[hybrid DFT (HSE06)] Rb2CaMgSb2 in Ima2: enthalpy of formation = -0.8 eV atom⁻¹
[BEEF-vdW] In3BP3As in Amm2: enthalpy of formation = 0.1 eV atom⁻¹